Simulation summary

a-InGaZnO4 (low density, 5.53 g/cc), Ga atom (neighbours O at 1.83, 1.91 and 1.95 Å; H at 1.54 Å; nearest metal Ga at 2.68 Å; 1.54 Å from the defect) at interstitial H (charge -1; as H on metal; nearest metals Ga at 1.5 Å, Ga at 2.5 Å, Ga at 2.6 Å, Zn at 3.2 Å and Ga at 3.4 Å)
functional: DFT (r2SCAN)
remark: not checked against measurements; a learned potential made the glass; usually not the lowest form at this charge; includes a lasting rearrangement of the glass; without the cell's charged background, about 0.2 eV higher per unit of positive charge; with the core hole its sign may differ
initial-state ΔBE(Ga 1s) vs. the Ga mean in the defect-free film: 0.35 eV
initial-state contribution to the Ga 1s binding energy shift, referenced to the same atom with no defect present: -0.19 eV

HBr on amorphous SiO2 with 4.1 Si-CH3 groups/nm², undissociated, 0.69 molecules/nm²
functional: r2SCAN+rVV10
remark: not checked against measurements; one small patch, and a learned potential made the glass
binding energy to the surface (negative if bound): -0.37 eV